Simulation summary

Within r²SCAN+D3(BJ), C₂H₄S₂ (#33) (shear strain of +2.25% between the [010] and [100] directions) (remark: doubtful: the cell may not be fully relaxed) is found to have an E(ε) − E(0) of 0.038 meV/atom.